Dy₂SmMn₂Ge₂ (Pbcm, orthorhombic) by PBE → atomic volume 21.4 Å^3/atom
Ga3Al5N8 (P3m1), P3m1 order with 12% unlike pairs by PBEsol → atomic volume 10.8 Å^3/atom
ScGaO₃ (R32, rhombohedral), -1.2% equibiaxial strain in (0001) by PBE → atomic volume 10.8 Å^3/atom
Pb2ZrTiO6 (Pmm2), -1.5% biaxial strain in the (100) plane by SevenNet-0 (machine-learned potential) → atomic volume 13.8 Å^3/atom